Computed values

Cd3HgSe3Te [P3m1], neutral Cd(i) center, periodic cell with 32 atoms by B3LYP -> calculated largest Eg near the Fermi energy 0.768 eV, calculated gap between the highest occupied and lowest unoccupied levels 0.768 eV
SrLaAgSe3 [C2/m] by HSE06 -> calculated largest Eg near the Fermi energy 1.637 eV, calculated gap between the highest occupied and lowest unoccupied levels 1.637 eV
NaCa2AgBr6 [R3] by GW (G0W0 from r2SCAN) -> calculated largest Eg near the Fermi energy 5.418 eV, calculated gap between the highest occupied and lowest unoccupied levels 5.418 eV
LaS2 [Pnma] by GW (G0W0 from r2SCAN) -> calculated largest Eg near the Fermi energy 1.279 eV, calculated gap between the highest occupied and lowest unoccupied levels 1.279 eV
Cd5ZnSe5Te [P3], Cl(Se) center (site 2 of 3), 1 out of 15 by EV93 -> calculated largest Eg near the Fermi energy 1.242 eV, calculated gap between the highest occupied and lowest unoccupied levels 0.000 eV
orthorhombic cadmium stannate by LDA -> calculated largest Eg near the Fermi energy 0.436 eV, calculated gap between the highest occupied and lowest unoccupied levels 0.436 eV
BaP3 [P21/c], K(Ba) center, 1 out of 8 by HSE06 -> calculated largest Eg near the Fermi energy 1.751 eV, calculated gap between the highest occupied and lowest unoccupied levels 0.000 eV
Pb5Sn3SeTe7 [Cm], neutral Sn vacancy (site 1 of 3), 48-atom cell by HSE06 -> calculated largest Eg near the Fermi energy 0.797 eV, calculated gap between the highest occupied and lowest unoccupied levels 0.000 eV